Calculated properties

When orthorhombic Ca2Ge is calculated with DFT-LDA (remark: doubtful: it includes the strain energy of another functional's geometry), the ΔE_f is -0.74 eV/atom.

We ran GGA-PBE on Cd6S3Te2Se (P31m) and found that its ΔE_f is -0.55 eV/atom.